DFT (LDA) gives a two-dimensional crystal of S4TeZr an electron affinity χ of 5.2 eV. HISS predicts that a sheet of Pd2GeO6 has an electron affinity χ of 5.9 eV. HSE06+D3 gives a two-dimensional crystal of BiFS [P3m1, trigonal] (2 layers) (remark: doubtful) an electron affinity χ of 5.6 eV. TM gives the As2BaCaCd (100) surface [Cmc2_1, orthorhombic] (6.6 Å film) an electron affinity χ of 3.2 eV. DFT (LDA) gives the BGaP2 (11-20) surface [P3m1, trigonal] (7.0 Å film) an electron affinity χ of 4.5 eV. HSEsol gives the BiO4P (100) surface [Cmcm, orthorhombic] (3.5 Å film) an electron affinity χ of 3.7 eV. hybrid DFT (HSE06) predicts that As substituting for S (next to 1 Mn and 2 Ni) in a sheet of MnNiS4 (1 in 24) (remark: doubtful) has an electron affinity χ of 5.8 eV. DFT (r2SCAN) gives a (001)-oriented film of BaMgS2 (about 9 Å thick (on the ordered crystal's own axes), with Ca for the outermost Ba) an electron affinity χ of 2.5 eV. hybrid DFT (HSE06) gives the (11-20) surface of YLuO3 [R3c] (5.7 Å film) an electron affinity χ of 1.7 eV. DFT (PBEsol) predicts that the NO3Sc3 (010) surface [P2_1/m, monoclinic] (4.7 Å film) has an electron affinity χ of 2.9 eV. r²SCAN-L gives a two-dimensional crystal of Mo3S5Te [Cm, monoclinic] (2 layers) (remark: doubtful) an electron affinity χ of 3.7 eV. AM05 gives the As2Cs2In2O (010) surface [C2/m, monoclinic] (6.5 Å film) an electron affinity χ of 2.6 eV.